At the HSE06 level, LiAsF6·3H2O (P63mc, hexagonal) shows a computed band gap of 6.26 eV.

At the Boltzmann transport with scattering in proportion to the density of states (r2SCAN's bands fitted to HSE06's, with spin-orbit coupling) level, ordered AgIn0.5Ga0.5S2 (I-4, tetragonal) (temperature: 600, bands: hse06, doping: 19) shows a thermopower at n = 10¹⁹ cm⁻³ and T = 600 K with a scattering rate proportional to the density of states of -132 uV/K and a thermopower at 600 K for 10¹⁹ cm⁻³ hole doping with a scattering rate proportional to the density of states of 373 uV/K.

According to r2SCAN, the lanthanum rhodium boride LaRh3B2 (P6/mmm, hexagonal) (spin-orbit: if heavy) has an ω_log (r2SCAN, with any SOC correction) of 14.7 meV, a clean-limit London penetration depth (r2SCAN, with any spin-orbit correction) of 52 nm, a clean-limit coherence length (r2SCAN, with any SOC correction) of 63 nm, a r2SCAN Fermi-surface spread of the superconducting gap Δ_k, including any spin-orbit correction of 74 % and a λ × mean-squared phonon energy of 530 meV².

At the r2SCAN+rVV10 level, Bi4Sb3S (Pm, monoclinic) shows a computed band gap of 0.00 eV.

According to HSE06, Bi3SbTe6 (P21/m) has a computed band gap of 0.91 eV.

At the r2SCAN+rVV10 level, the (10-11) face of strontium zinc phosphide SrZn2P2 (P-3m1, trigonal) shows a surface energy of 0.63 J/m².

At the r2SCAN level, the hafnium rhodium phosphide HfRhP (Pnma, orthorhombic) shows a shear modulus μ of 109 GPa and an elastic modulus (E) of 281 GPa.

At the r2SCAN+rVV10 level, ordered Mg2.5Zn0.5N2 (Pmmn, orthorhombic) shows a K_0 of 125 GPa.